Task: estimate the DFT (PBEsol) result for the (110) facet of CaBi2 in Cmcm (9.1 Å film).
Answer: work function 2.76 eV

Q: What does PET-MAD-S 1.6 (machine-learned potential) give for the C_i^0 defect in Ge7C in P3m1 (32-atom cell, C-rich)?
A: The defect formation energy is 1.21 eV.

Task: estimate the PET-OMAD-S (machine-learned potential) result for Zr6C2PN in R3.
Answer: bulk modulus 156 GPa

Q: What does MACE-MPA-0 (machine-learned potential) give for TiAlO3 in R3c?
A: The transverse speed of sound in a polycrystal is 4.375 km/s and the elastic Debye temperature is 685.8 K.

Task: estimate the DFT (PBEsol) result for the As_Si defect in Cr3Si-type trimolybdenum silicide (1 in 8).
Answer: density of states within about 0.4 eV of the Fermi level 0.515 states/eV per atom

Task: estimate the DFT (PBE) result for a nanosheet of BiSc3Se2S4.
Answer: energy of formation -1.42 eV/atom

Q: What does PBE+D2 give for a nanosheet of CdP2SnS6 in R-3 (1 layer)?
A: The electron affinity is 3.79 eV.

Q: What does DFT (PBEsol) give for a neutral Ta vacancy in TaNbN in P3m1 (27-atom cell, from the pure elements)?
A: The defect formation energy is 2.79 eV.